Within ωB97M-V//ωB97X-D3(BJ), the gas-phase dissociative ionization e⁻ + SnCl3(OEt) → SnCl2(OEt) + Cl⁺ + 2 e⁻ (remark: not checked against measurements) is found to have a thermodynamic threshold (T = 0 K) of 16.59 eV.
the gas-phase dissociative electron attachment e⁻ + Se2 → Se⁻ + Se (parent molecule: diselenium) was studied in PBE0-D3(BJ)//ωB97X-D3(BJ) (remark: not checked against measurements), where its thermodynamic threshold (T = 0 K) equals 1.52 eV.
the gas-phase DEA reaction YOF + e⁻ → YO⁻ + F was studied in B2GP-PLYP-D3(BJ)//ωB97X-D3(BJ) (remark: not checked against measurements), where its thermodynamic threshold (T = 0 K) equals 4.60 eV.
the gas-phase dissociative electron attachment e⁻ + Ru(acac)2(CO) → Ru(acac)2⁻ + CO (acac: acetylacetonato) was studied in ωB97M-V//ωB97X-D3(BJ) (remark: not checked against measurements), where its thermodynamic threshold (T = 0 K) equals 0.57 eV.
Within ωB97M-V//ωB97X-D3(BJ), the gas-phase ion-pair formation e⁻ + MgCp(NHMe) → Mg(NHMe)⁺ + Cp⁻ + e⁻ (remark: not checked against measurements) is found to have a thermodynamic threshold (T = 0 K) of 8.75 eV.
Within r2SCAN-D4//ωB97X-D3(BJ), the gas-phase dissociative ionization e⁻ + FeCpCl(CO) → FeCpCl + CO⁺ + 2 e⁻ (remark: not checked against measurements; a ground state's spin is unsure) is found to have a thermodynamic threshold (T = 0 K) of 14.82 eV.
Within PBE0-D3(BJ)//ωB97X-D3(BJ), the gas-phase dissociative ionization e⁻ + TaF5(NMe3) → TaF5 + NMe3⁺ + 2 e⁻ (remark: not checked against measurements) is found to have a thermodynamic threshold (T = 0 K) of 8.89 eV.
the dissociative attachment process e + CBr2I → Br⁻ + CBrI in the gas phase was studied in B2GP-PLYP-D3(BJ)//ωB97X-D3(BJ) (remark: not checked against measurements), where its thermodynamic threshold (T = 0 K) equals -0.78 eV.
the gas-phase dissociative electron attachment e⁻ + IrCp(CO)(OH2) → IrCp(CO)⁻ + H2O was studied in r2SCAN-D4//ωB97X-D3(BJ) (remark: not checked against measurements), where its thermodynamic threshold (T = 0 K) equals -0.85 eV.
electron-impact polar dissociation of MgH gas to H⁻ + Mg⁺ was studied in B2GP-PLYP-D3(BJ)//ωB97X-D3(BJ) (remark: not checked against measurements), where its thermodynamic threshold (T = 0 K) equals 8.26 eV.
the gas-phase ion-pair formation e⁻ + ZnHCl → ZnCl⁺ + H⁻ + e⁻ was studied in PBE0-D3(BJ)//ωB97X-D3(BJ) (remark: not checked against measurements), where its thermodynamic threshold (T = 0 K) equals 11.63 eV.
Within PBE0-D3(BJ)//ωB97X-D3(BJ), the gas-phase DEA reaction CrO2Br + e⁻ → CrOBr⁻ + O (remark: not checked against measurements) is found to have a thermodynamic threshold (T = 0 K) of 2.21 eV.
Within PBE0-D3(BJ)//ωB97X-D3(BJ), the gas-phase dissociative electron attachment e⁻ + MnBr(CO)2 → Mn(CO)2 + Br⁻ (remark: not checked against measurements) is found to have a thermodynamic threshold (T = 0 K) of 0.31 eV.
the gas-phase dissociative electron attachment e⁻ + InMe2Cl → InMe2 + Cl⁻ was studied in PBE0-D3(BJ)//ωB97X-D3(BJ) (remark: not checked against measurements), where its thermodynamic threshold (T = 0 K) equals 0.76 eV.
Within B2GP-PLYP-D3(BJ)//ωB97X-D3(BJ), the gas-phase dissociative electron attachment e⁻ + Pt(PF3)4 → Pt(PF3)3 + PF3⁻ (remark: not checked against measurements) is found to have a thermodynamic threshold (T = 0 K) of 1.74 eV.
the gas-phase dissociative electron attachment e⁻ + Al(iPr)Cl → AlCl + iPr⁻ was studied in ωB97M-V//ωB97X-D3(BJ) (remark: not checked against measurements), where its thermodynamic threshold (T = 0 K) equals 1.20 eV.